Calculated properties

According to PET-MAD-S 1.6 (machine-learned potential), a neutral Se vacancy (site 1 of 3) in Mo2Se3Te [Pm] (24-atom cell, from the pure elements) (remark: doubtful: it includes the strain energy of another functional's geometry) has an energy of formation of 3.15 eV. According to PBEsol, a neutral Sn-on-In antisite in MnIn2SnO6 [R-3] (30-atom cell, from the pure elements) (remark: not the ground state) has an energy of formation of 0.84 eV. At the HSE06 level, neutral Mg_Pt in Al5MgPt [No. 123] (28-site supercell, all Δμ = 0 relative to the elemental phases) (remark: doubtful: it includes the strain energy of another functional's geometry) shows an energy of formation of 4.91 eV. At the r2SCAN+rVV10 level, a neutral Te vacancy (next to 1 Cd, 1 Hg and 2 Zn) in CdHgZn2Te4 [Amm2] (32-atom cell, from the pure elements) shows an energy of formation of 2.00 eV. According to HSE06, neutral Pt_Pd in MgPdPtTi [No. 216] (32-site supercell, all Δμ = 0 relative to the elemental phases) (remark: doubtful: it includes the strain energy of another functional's geometry) has an energy of formation of -0.47 eV. At the optB86b-vdW level, neutral Li_i in B4GaP5 [No. 160] (30-site supercell, all Δμ = 0 relative to the elemental phases) (remark: doubtful: it includes the strain energy of another functional's geometry) shows an energy of formation of 1.16 eV. According to HSE06, neutral Cl_Br in BrClCs2F2 [No. 107] (30-site supercell, all Δμ = 0 relative to the elemental phases) (remark: doubtful: it includes the strain energy of another functional's geometry) has an energy of formation of 0.11 eV. According to SevenNet-l3i5 (machine-learned potential), neutral V_O (4-fold site) in Li2O3Si [No. 36] (36-site supercell, all Δμ = 0 relative to the elemental phases) has an energy of formation of 5.96 eV. At the SevenNet-0 (machine-learned potential) level, neutral I_i in AcHgIO6 [No. 149] (27-site supercell, all Δμ = 0 relative to the elemental phases) shows an energy of formation of 1.66 eV. According to MACE-MPA-0 (machine-learned potential), a neutral In-on-Ga antisite (site 2 of 2) in InGa3As2Sb2 [Cmm2] (32-atom cell, from the pure elements) has an energy of formation of 0.16 eV. According to vdW-DF-C09, neutral V_S (site 2 of 7) in Mo3ReS7Te [No. 6] (24-site supercell, all Δμ = 0 relative to the elemental phases) (remark: doubtful: it includes the strain energy of another functional's geometry) has an energy of formation of 3.94 eV. According to LDA, neutral H_i in SeTe5Zr3 [No. 156] (36-site supercell, all Δμ = 0 relative to the elemental phases) (remark: doubtful: it includes the strain energy of another functional's geometry) has an energy of formation of 0.52 eV.